Calculated properties

Formula; Symmetry; System; Theory; Elastic Debye temperature θD [K]
La₃Cu₂Cd₄ intermetallic; C2/m, no. 12; -; DFT-PBEsol; 200.1
AgCu₈ intermetallic; P3̄1m, no. 162; -; EAM (force field); 221.0
CrIr2; C2/m; -; DFT (r2SCAN); 454.1
magnesium zinc telluride Mg₃Zn₄Te₇; Cm, no. 8; lattice fixed to that of Cd₃Zn₄Te₇; DFT (r2SCAN); 212.3
perovskite MgGeO₃; Pnma, no. 62; -; SG4; 748.1
IrCoZn₆ intermetallic; Pmm2, no. 25; -; DFT-PBEsol; 323.3
TiNi2Ga; P4/mmm; -; hybrid DFT (HSE06); 408.9
Y2C; R-3m; -; HISS; 359.0
lead mercury sulfide PbHgS₂; P4/mmm, no. 123; -; DFT-PBEsol; 202.7
francium cesium manganese fluoride FrCsMnF₅; Pmmm, no. 47; lattice fixed to that of FrRbMnF₅; DFT-PBEsol; 204.2
V2In; Cmcm; -; DFT (LDA); 388.3
Ir₄AgCu intermetallic; Amm2, no. 38; -; DFT (r2SCAN); 308.8